## neutral Si–N hydrolysis of Si(OH)₃-NHSi(OH)₃ (Si3N4 cluster model) in water, competing associative path, not the lowest found, 3 extra explicit waters, pure water
r2SCAN-D4/SMD//B3LYP-D4 results
remark: this method missed its lab check; ωB97M-V's Si-N barriers are far below those from measured etch rates
Δ‡G at 25 °C (greatest increase from the reactants or any preceding local minimum): 62.8 kJ/mol

## splitting of Si(OSiH₃)(CH₃)₂–OSiH₃ (a cluster mimicking low-k organosilica) at the Si–O bond by H₃PO₄ and H₃O⁺ acting together in water, 3 additional explicit water molecules, 1 M preassociated etchant, associative pathway
ωB97M-V/SMD//B3LYP-D4 results
remark: this method missed its lab check
Δ‡G at 25 °C (greatest increase from the reactants or any preceding local minimum): 80.9 kJ/mol
log10 of the Eyring rate constant per bond (s⁻¹) at 25 °C and 1 M preassociated etchant: -1.4

## water-phase oxidation of Si-Si in the silicon model cluster SiF₃-SiH₃ by H₂O₂ with the F⁻ anion, multi-step oxidation pathway, 3 extra explicit waters, 1 mol L⁻¹ pre-associated etchant
PBE0-D3(BJ)/SMD//B3LYP-D4 results
remark: this method missed its lab check
Δ‡G at 25 °C (greatest increase from the reactants or any preceding local minimum): 52.3 kJ/mol
log10 of the Eyring rate constant per bond (s⁻¹) at 25 °C and 1 M preassociated etchant: 3.6

## Si-Si scission by OH⁻(aq) (Si model cluster: Si(SiH₃)F₂-SiH₃), 4 extra explicit H2O, [etchant] = 1 M, associative pathway
PBE0-D3(BJ)/SMD//B3LYP-D4 results
remark: this method missed its lab check
Δ‡G at 25 °C (greatest increase from the reactants or any preceding local minimum): 42.1 kJ/mol
log10 of the pseudo-first-order Eyring rate constant per bond in s⁻¹ at 25 °C and 1 mol/L etchant: 5.4

## the aqueous oxidation of the Ge-Ge bond of Ge(OH)2F-GeH3 (a cluster model of germanium) by H2O2, 3 further explicit waters, etchant at 1 mol/L, an alternative to the lowest path found, multistep oxidation
r2SCAN-D4/SMD//B3LYP-D4 results
remark: this method missed its lab check; ωB97M-V's barriers for Ge and SiGe are far above those from measured etch rates
Δ‡G at 25 °C (greatest increase from the reactants or any preceding local minimum): 64.3 kJ/mol

## the aqueous cleavage of the Cd-Se bond of Cd(OH)(H2O)2-SeH (a cluster model of CdSe) by water, 3 further explicit waters, in pure water, hydrolysis
ωB97M-V/C-PCM//B3LYP-D4 results
remark: this method missed its lab check; the metal has fewer neighbors than in many solids, so may react far more easily than its film; the metal may hold too few waters; ωB97M-V's barriers on metals are below measured ones
Δ‡G at 25 °C (greatest increase from the reactants or any preceding local minimum): 64.9 kJ/mol
log10 of the reaction rate per bond in 1/s from the Eyring equation for pure water at 25 °C: 1.4

## Zn-O bond cleavage in Zn(OH)(H₂O)₂-OSn(OH)₃ (a cluster model for In, Ga, Zn or Sn oxides such as IGZO or ITO) by OH⁻ in aqueous solution, 1 M etchant, +3 explicit H2O, hydrolytic cleavage
ωB97M-V/C-PCM//B3LYP-D4 results
remark: this method missed its lab check; the metal has fewer neighbors than in many solids, so may react far more easily than its film; the metal may hold too few waters; ωB97M-V's barriers on metals are below measured ones; forms with a further bridge, which can be much lower, were left out
Δ‡G at 25 °C (greatest increase from the reactants or any preceding local minimum): 49.6 kJ/mol
log10 of the pseudo-first-order Eyring rate constant per bond in s⁻¹ at 25 °C and 1 mol/L etchant: 4.1

## oxidation of the Si–C bond of the SiC or SiCO cluster model Si(OH)₂F–CH₂SiH₃ by CH₃C(O)OOH (aq), explicit solvation by 3 extra H2O, etchant conc. 1 M, nonconcerted oxidation, alternate mechanism to the lowest found
LC-ωPBE-D3(BJ)/SMD//B3LYP-D4 results
remark: this method missed its lab check
Δ‡G at 25 °C (greatest increase from the reactants or any preceding local minimum): 179.1 kJ/mol

## aqueous Si(OH)₃-OSi(OH)₂F + F⁻ reaction (Si–O cleavage, SiO₂ cluster model), 3 extra explicit H2O, [etchant] = 1 M, associative pathway
ωB97M-V/SMD//B3LYP-D4 results
remark: this method missed its lab check
Δ‡G at 25 °C (greatest increase from the reactants or any preceding local minimum): 46.3 kJ/mol
log10 of the pseudo-first-order Eyring rate constant per bond in s⁻¹ at 25 °C and 1 mol/L etchant: 4.7
log_10 of the per-bond second-order Eyring rate constant (M⁻¹ s⁻¹) at 25 °C in the dilute limit: 5.7

## acid hydrolysis of the Al–Sb bond in the AlSb cluster model AlCl₂(H₂O)-SbH₂ by aqueous H₃O⁺, 1 M etchant, +3 explicit H2O, hydrolytic cleavage
ωB97M-V/SMD//B3LYP-D4 results
remark: this method missed its lab check; the metal has fewer neighbors than in many solids, so may react far more easily than its film; the metal may hold too few waters; ωB97M-V's barriers on metals are below measured ones
Δ‡G at 25 °C (greatest increase from the reactants or any preceding local minimum): 39.9 kJ/mol
log10 of the pseudo-first-order Eyring rate constant per bond in s⁻¹ at 25 °C and 1 mol/L etchant: 5.8

## Ge–Si oxidation by H₂SO₅(aq) in SiGe modeled as the GeH(SiH₃)(OH)-SiH₃ cluster, +3 explicit H2O, [etchant] = 1 mol/L, preassociated, alternative to the lowest path, stepwise oxidation
LC-ωPBE-D3(BJ)/SMD//B3LYP-D4 results
remark: this method missed its lab check; ωB97M-V's barriers for Ge and SiGe are far above those from measured etch rates
Δ‡G at 25 °C (greatest increase from the reactants or any preceding local minimum): 98.7 kJ/mol

## aqueous Si(GeH₃)(OH)₂-GeH₃ + OH⁻ reaction (Si–Ge cleavage, SiGe cluster model), no added explicit waters, c(etchant) = 1 mol dm⁻³, via an associative pathway
ωB97M-V/SMD//B3LYP-D4 results
remark: this method missed its lab check; with so few waters the barrier may be far off; ωB97M-V's barriers for Ge and SiGe are far above those from measured etch rates
Δ‡G at 25 °C (greatest increase from the reactants or any preceding local minimum): 54.6 kJ/mol
log10 of the pseudo-first-order Eyring rate constant per bond in s⁻¹ at 25 °C and 1 mol/L etchant: 3.2

## the aqueous cleavage of the Si-N bond of Si(NH2)F2-NHSiH3 (a cluster model of silicon nitride) by H3PO4 with H3O⁺, 3 further explicit waters, etchant at 1 mol/L, its parts already together, an alternative to the lowest path found, associative path
ωB97M-V/C-PCM//B3LYP-D4 results
remark: this method missed its lab check; ωB97M-V's Si-N barriers are far below those from measured etch rates
Δ‡G at 25 °C (greatest increase from the reactants or any preceding local minimum): 51.4 kJ/mol

## aqueous-phase reaction of H2O with Si(OH)₃-SiH(SiH₃)₂ (Si cluster model) that breaks the Si-Si bond, competing associative path, not the lowest found, 3 extra explicit waters, pure water
r2SCAN-D4/SMD//B3LYP-D4 results
remark: this method missed its lab check
Δ‡G at 25 °C (greatest increase from the reactants or any preceding local minimum): 80.1 kJ/mol

## the aqueous cleavage of the Si-O bond of Si(OH)3-OSi(OH)3 (a cluster model of SiO2) by HF, 1 further explicit water, etchant at 1 mol/L, an alternative to the lowest path found, associative path
ωB97M-V/C-PCM//B3LYP-D4 results
remark: this method missed its lab check
Δ‡G at 25 °C (greatest increase from the reactants or any preceding local minimum): 79.3 kJ/mol

## aqueous oxidation of the Si-Sb bond of SiH2(OH)-SbH2 (a cluster model of antimony-doped silicon) by H2O2 with HCl, multi-step oxidation pathway, 3 extra explicit waters, 1 mol L⁻¹ pre-associated etchant
ωB97M-V/SMD//B3LYP-D4 results
remark: this method missed its lab check; probably too high, as this functional overestimates saddles with a long O-O bond
Δ‡G at 25 °C (greatest increase from the reactants or any preceding local minimum): 95.7 kJ/mol
log10 of the Eyring rate constant per bond (s⁻¹) at 25 °C and 1 M preassociated etchant: -4.0

## the aqueous cleavage of the Si-Si bond of SiF3-SiH3 (a cluster model of silicon) by F⁻ with NH4⁺, 3 further explicit waters, etchant at 1 mol/L, its parts already together, associative path
r2SCAN-D4/SMD//B3LYP-D4 results
remark: this method missed its lab check
Δ‡G at 25 °C (greatest increase from the reactants or any preceding local minimum): 76.9 kJ/mol
log10 of the Eyring rate constant per bond (s⁻¹) at 25 °C and 1 M preassociated etchant: -0.7

## aqueous-phase scission of the zirconium–oxygen bond in Zr(OH)₃-OZr(OH)₃ (a molecular model for ZrO₂) by HF, 6 additional explicit water molecules, 1 M etchant, alternative to the lowest pathway found, incoming group binds to the metal first
r2SCAN-D4/SMD//B3LYP-D4 results
remark: this method missed its lab check; the vibrations don't confirm a saddle; the metal has fewer neighbors than in many solids, so may react far more easily than its film; the metal may hold too few waters; ωB97M-V's barriers on metals are below measured ones; forms with a further bridge, which can be much lower, were left out
Δ‡G at 25 °C (greatest increase from the reactants or any preceding local minimum): 40.5 kJ/mol

## Si–H cleavage reaction of Si(OH)₃-H with NH₂O⁻ in water, 3 extra explicit H2O, [etchant] = 1 M, associative pathway
ωB97M-V/SMD//B3LYP-D4 results
remark: this method missed its lab check
Δ‡G at 25 °C (greatest increase from the reactants or any preceding local minimum): 65.0 kJ/mol
log10 of the pseudo-first-order Eyring rate constant per bond in s⁻¹ at 25 °C and 1 mol/L etchant: 1.4
log_10 of the per-bond second-order Eyring rate constant (M⁻¹ s⁻¹) at 25 °C in the dilute limit: 6.4

## aqueous oxidation of the Ge-H bond in GeH₃-H by H₂O₂ with HF, extra explicit H2O: 3, etchant: 1 M and preassociated, oxidation: single-step
ωB97M-V/SMD//B3LYP-D4 results
remark: this method missed its lab check; B3LYP-D4 and ωB97M-V disagree, so the saddle may be misplaced; probably too high, as this functional overestimates saddles with a long O-O bond; ωB97M-V's barriers for Ge and SiGe are far above those from measured etch rates
Δ‡G at 25 °C (greatest increase from the reactants or any preceding local minimum): 154.2 kJ/mol
log10 of the Eyring rate constant per bond (s⁻¹) at 25 °C and 1 M preassociated etchant: -14.2

## aqueous Ge(OH)₃-OGe(OH)₃ + HF₂⁻ reaction (Ge–O cleavage, GeO₂ cluster model), 4 extra explicit H2O, [etchant] = 1 M, associative pathway
r2SCAN-D4/SMD//B3LYP-D4 results
remark: this method missed its lab check
Δ‡G at 25 °C (greatest increase from the reactants or any preceding local minimum): 19.8 kJ/mol
log10 of the pseudo-first-order Eyring rate constant per bond in s⁻¹ at 25 °C and 1 mol/L etchant: 9.3

## Si–Ge oxidation by H₂O₂(aq) in SiGe modeled as the Si(GeH₃)(OH)₂-GeH₃ cluster, extra explicit H2O: 2, etchant: 1 M, path: alternative to the lowest found, mechanism: one-step oxidation
LC-ωPBE-D3(BJ)/SMD//B3LYP-D4 results
remark: this method missed its lab check; ωB97M-V's barriers for Ge and SiGe are far above those from measured etch rates
Δ‡G at 25 °C (greatest increase from the reactants or any preceding local minimum): 129.3 kJ/mol

## the aqueous cleavage of the Si-O bond of SiH(GeH3)2-OH (a cluster model of SiGe) by H3PO4, 3 further explicit waters, etchant at 1 mol/L, direct path with no adduct
PBE0-D3(BJ)/SMD//B3LYP-D4 results
remark: this method missed its lab check
Δ‡G at 25 °C (greatest increase from the reactants or any preceding local minimum): 57.0 kJ/mol
log10 of the pseudo-first-order Eyring rate constant per bond in s⁻¹ at 25 °C and 1 mol/L etchant: 2.8

## water-driven breaking of the B-O bond in [BF₃-OSiH₃]⁻ in aqueous solution, with the anion as a cluster model of borosilicate glass, adduct-free direct route in pure H₂O, 3 explicit waters in addition to the reactants
ωB97M-V/C-PCM//B3LYP-D4 results
remark: this method missed its lab check
Δ‡G at 25 °C (greatest increase from the reactants or any preceding local minimum): 163.2 kJ/mol
log10 of the reaction rate per bond in 1/s from the Eyring equation for pure water at 25 °C: -15.8

## reaction of HF₂⁻ with SiF₃-CF₃ in water that breaks the Si-C bond (cluster model of an as-made or post-plasma low-k film), 3 extra explicit H2O, [etchant] = 1 M, associative pathway
r2SCAN-D4/SMD//B3LYP-D4 results
remark: this method missed its lab check
Δ‡G at 25 °C (greatest increase from the reactants or any preceding local minimum): 103.8 kJ/mol
log10 of the pseudo-first-order Eyring rate constant per bond in s⁻¹ at 25 °C and 1 mol/L etchant: -5.4

## aqueous reaction of water with the SiO₂ model cluster Si(OH)₂F-OSi(OH)₃ that breaks the Si–O bond, 1 further explicit water, in pure water, an alternative to the lowest path found, associative path
LC-ωPBE-D3(BJ)/SMD//B3LYP-D4 results
remark: this method missed its lab check
Δ‡G at 25 °C (greatest increase from the reactants or any preceding local minimum): 80.9 kJ/mol

## Si-Si bond breaking in Si(OH)₂-Si by HF/H₃O⁺ in water, edge site, ten-atom Si cage with H termination, (100)-face cluster model, 3 additional explicit water molecules, 1 M preassociated etchant, associative pathway
PBE0-D3(BJ)/SMD//B3LYP-D4 results
remark: this method missed its lab check; a lower path may exist
Δ‡G at 25 °C (greatest increase from the reactants or any preceding local minimum): 87.5 kJ/mol
log10 of the Eyring rate constant per bond (s⁻¹) at 25 °C and 1 M preassociated etchant: -2.5

## hydrolytic cleavage of the Si-O linkage of Si(CF₃)(OH)₂-OSiH₃ by H₃O⁺(aq) (cluster model, low-k film or silane monolayer), 3 added explicit waters, c(etchant) = 1 mol/L, associative path instead of the lowest path located
PBE0-D3(BJ)/SMD//B3LYP-D4 results
remark: this method missed its lab check; probably too high, as the hydronium must stay beside the bond
Δ‡G at 25 °C (greatest increase from the reactants or any preceding local minimum): 89.2 kJ/mol

## aqueous cleavage of the Si-Si bond of SiF-Si at a corner of a ten-atom silicon cage capped with H, as on a (111) face (a cluster model of silicon), by OH⁻ with N(CH₃)₄⁺, 3 additional explicit water molecules, 1 M preassociated etchant, associative pathway
PBE0-D3(BJ)/SMD//B3LYP-D4 results
remark: this method missed its lab check
Δ‡G at 25 °C (greatest increase from the reactants or any preceding local minimum): 44.3 kJ/mol
log10 of the Eyring rate constant per bond (s⁻¹) at 25 °C and 1 M preassociated etchant: 5.0

## aqueous Si-O bond cleavage by F⁻ in the silylated oxide or low-k film cluster model Si(C₂H₅)(CH₃)₂-OSiH₃, 3 extra explicit H2O, [etchant] = 1 M, associative pathway
ωB97M-V/SMD//B3LYP-D4 results
remark: this method missed its lab check
Δ‡G at 25 °C (greatest increase from the reactants or any preceding local minimum): 88.9 kJ/mol
log10 of the pseudo-first-order Eyring rate constant per bond in s⁻¹ at 25 °C and 1 mol/L etchant: -2.8
log_10 of the per-bond second-order Eyring rate constant (M⁻¹ s⁻¹) at 25 °C in the dilute limit: -2.8

## Si-O bond breaking by H₂F₃⁻ (aqueous, SiO_xN_y cluster model Si(NH₂)₂(OH)-OSiH₃), 3 added explicit waters, c(etchant) = 1 mol/L, associative path instead of the lowest path located
r2SCAN-D4/SMD//B3LYP-D4 results
remark: this method missed its lab check
Δ‡G at 25 °C (greatest increase from the reactants or any preceding local minimum): 90.2 kJ/mol

## the aqueous cleavage of the Si-N bond of Si(CH3)2(NH2)-NHSiH3 (a cluster model of SiCN) by OH⁻ with N(CH3)4⁺, 3 further explicit waters, etchant at 1 mol/L, its parts already together, associative path
PBE0-D3(BJ)/SMD//B3LYP-D4 results
remark: this method missed its lab check; ωB97M-V's Si-N barriers are far below those from measured etch rates
Δ‡G at 25 °C (greatest increase from the reactants or any preceding local minimum): 78.2 kJ/mol
log10 of the Eyring rate constant per bond (s⁻¹) at 25 °C and 1 M preassociated etchant: -0.9